First-principles data

Crystal, Symmetry, Case, Theory, Remark, Result
MoReS₄, -, atomically thin sheet, PW91, -, average DOS within approximately ±0.4 eV of the Fermi level 0.408 states/eV per atom
Fe6SnGe2Si3, P3m1, -, WC, -, average DOS within approximately ±0.4 eV of the Fermi level 0.857 states/eV per atom; electron spin polarization in an energy window around E_F -60.55 %; maximum spin magnetic moment on a single atom 1.139 μ_B
orthorhombic GaMg₁₄Zn, #38, -, DFT (PBE), -, average DOS within approximately ±0.4 eV of the Fermi level 0.399 states/eV per atom
IrPt3Al6, P3m1, -, DFT (PBEsol), -, average DOS within approximately ±0.4 eV of the Fermi level 0.259 states/eV per atom
monoclinic CoGe₂Pt₃Si₂, #6, -, r2SCAN meta-GGA, -, average DOS within approximately ±0.4 eV of the Fermi level 0.256 states/eV per atom
cubic In₄MnNi₈Re₃, #221, -, DFT (PBE), -, average DOS within approximately ±0.4 eV of the Fermi level 1.010 states/eV per atom; electron spin polarization in an energy window around E_F -0.01 %; maximum spin magnetic moment on a single atom 3.782 μ_B
CaNiH3, Pm-3m, -, DFT (PBEsol), doubtful, average DOS within approximately ±0.4 eV of the Fermi level 0.195 states/eV per atom
dhcp Al, P63/mmc, "neutral Al vacancy (site 2 of 2), 48-atom cell", DFT (PBEsol), doubtful, average DOS within approximately ±0.4 eV of the Fermi level 0.427 states/eV per atom
SnSiGeC, Pmm2, -, DFT (PBE), -, average DOS within approximately ±0.4 eV of the Fermi level 0.304 states/eV per atom
NaCl-type zirconium monoarsenide, -, "neutral Vac_As defect, simulation box of 32 atoms", DFT (PBE), -, average DOS within approximately ±0.4 eV of the Fermi level 0.544 states/eV per atom
trigonal ordered NbWS₀.₅Se₃.₅, #156, "neutral Vac_Se defect (site 4 of 7), simulation box of 48 atoms", DFT (PBE), -, average DOS within approximately ±0.4 eV of the Fermi level 0.332 states/eV per atom
hexagonal NbO₄W, #187, "Sb_W defect, +1.5% biaxial strain in the (0001) plane, 1/4 doping", PBE+D3(BJ), doubtful, average DOS within approximately ±0.4 eV of the Fermi level 0.447 states/eV per atom
trigonal As₂Ga₂InSb, #156, "neutral Vac_Sb defect, simulation box of 24 atoms", DFT-LDA, doubtful, average DOS within approximately ±0.4 eV of the Fermi level 0.126 states/eV per atom
tetragonal Ag₂Al₃Ni, #123, -, LAK, -, average DOS within approximately ±0.4 eV of the Fermi level 0.238 states/eV per atom
monoclinic ordered PdSe₁.₅S₀.₅, #7, -, optB88-vdW, doubtful, average DOS within approximately ±0.4 eV of the Fermi level 0.230 states/eV per atom
cubic AgSn₂, #225, "Al_Sn defect, sublattice concentration 1/16", r2SCAN meta-GGA, doubtful, average DOS within approximately ±0.4 eV of the Fermi level 0.457 states/eV per atom
tetragonal iron indium sulfide, #141, "Cr_Fe defect, sublattice concentration 1/4", rSCAN, -, average DOS within approximately ±0.4 eV of the Fermi level 0.360 states/eV per atom; electron spin polarization in an energy window around E_F -30.94 %; M_tot per cell 16.37 μ_B; maximum spin magnetic moment on a single atom 3.711 μ_B
Pt3TeSSe4, Cm, "neutral S-on-Se antisite (site 4 of 4), 27-atom cell", SCAN, doubtful, average DOS within approximately ±0.4 eV of the Fermi level 0.197 states/eV per atom
hexagonal Al₉BaFe₂, #191, "Co_Fe defect, sublattice concentration 1/4", r2SCAN meta-GGA, doubtful, average DOS within approximately ±0.4 eV of the Fermi level 0.429 states/eV per atom
trigonal Co₂NiSi₆, #164, "In_Si defect (next to 1 Co and 3 Ni), doped with 4.17% indium", DFT-LDA, -, average DOS within approximately ±0.4 eV of the Fermi level 0.263 states/eV per atom
rhombohedral ordered Sn₀.₉Si₀.₁, #160, -, PBE+D3(BJ), -, average DOS within approximately ±0.4 eV of the Fermi level 0.102 states/eV per atom
YCuAs2, P4/nmm, -, DFT (PBEsol), -, average DOS within approximately ±0.4 eV of the Fermi level 0.248 states/eV per atom
trigonal MoP₃TaW, #156, "neutral Mo_W defect, simulation box of 24 atoms", DFT-LDA, -, average DOS within approximately ±0.4 eV of the Fermi level 0.411 states/eV per atom
trigonal PtSe₄Ta, #164, "neutral Se_Pt defect, simulation box of 24 atoms", optB88-vdW, -, average DOS within approximately ±0.4 eV of the Fermi level 0.351 states/eV per atom